m-HfO₂, complex formed by a N-for-O substitution and an In-for-Hf substitution, charge +1, at a 3-fold site of O, C1 symmetry, local vibrational mode: the only one, mainly a stretch of O-N / r2SCAN (remark: its lab check passed, but had no case like this) / Δω_harm (¹⁴N → ¹⁵N at the defect N): -17.8 cm^-1 / harmonic isotopic shift on replacing ¹⁶O with ¹⁸O at a site 1.41 Å from the defect's N: -23.2 cm^-1